PBEsol run on NiCo2Mg2Si in Cmcm, orthorhombic finished: maximum magnetic moment on an individual atom = 0.62 μB, magnetisation μ0M = 0.00 T, magnitude of the spin polarisation P at the Fermi energy = 0.00 %, min(E_non-FM) − EFM = -4 meV per magnetic atom
r2SCAN run on Cu4Ag3O8(100) surface in P-1, triclinic finished: workfunction = 6.40 eV
PBEsol run on Cu2HfLi in I-42m, tetragonal finished: formation energy from the elements = -0.03 eV/atom
HSE06 run on In4B9N13 in P-3m1, trigonal finished: calculated band gap = 1.15 eV
DD-r2SCANH with spin-orbit coupling run on Be3ZnO4 in I-42m, tetragonal finished: minimum direct energy gap less the fundamental gap with the dielectric-dependent hybrid DD-r²SCANH = 0.00 eV
r2SCAN run on In2SiO5 in C2/c, monoclinic finished: modulus of rigidity (G) = 63 GPa, Young's modulus = 166 GPa
r2SCAN run on CaSe(10-11) surface in P63/mmc, hexagonal finished: surface energy per unit area = 0.73 J/m²
rev-vdW-DF2 run on Th2K2As3 in R-3m, rhombohedral finished: formation energy from the elements = -0.98 eV/atom